PET-OMat-S (machine-learned potential) gives strontium chromium sulfide (SrCrS₂) [P4/nmm] a cell volume per atom of 23 A^3/atom.
hybrid DFT (HSE06) predicts that TiRuRhAl intermetallic [F4̄3m] (-2.4% (110) biaxial strain) has a cell volume per atom of 13 A^3/atom.
vdW-DF-C09 gives BaAgCu2 [R-3m] a cell volume per atom of 23 A^3/atom.
vdW-DF gives bismuth gallium oxide (BiGaO₃) [P4mm] an average electron effective mass of 0.37 mₑ.